DFT results

Q: What does DFT-PBEsol give for Sc2MoAl5 [No. 107]?
A: The density of electronic states g(E) within roughly 0.2 eV on either side of the Fermi level is 0.481 states/eV per atom.

Q: What does DFT (LDA) give for Al2B3N4As [Imm2] (on the lattice of Al2B3N4P)?
A: The density of electronic states g(E) within roughly 0.2 eV on either side of the Fermi level is 0.046 states/eV per atom.

Q: What does TASK give for CoNiTe2O2 [No. 99] ((001) in-plane biaxial strain of +2.4%)?
A: The density of electronic states g(E) within roughly 0.2 eV on either side of the Fermi level is 0.473 states/eV per atom, the spin polarisation of the electronic states near the Fermi level is -5.13 % and the maximum site-projected spin moment is 2.551 Bohr magnetons.

Task: estimate the DFT-PBEsol result for MgRuAgSi [No. 216].
Answer: density of electronic states g(E) within roughly 0.2 eV on either side of the Fermi level 0.490 states/eV per atom, Fermi velocity averaged over the Fermi surface 6.035 10⁵ m/s, shear modulus (VRH average) 27.38 GPa, isotropic Young's modulus in the Voigt–Reuss–Hill (VRH) scheme 77.47 GPa, elastic constant C11 167.8 GPa and elastic constant C12 142.8 GPa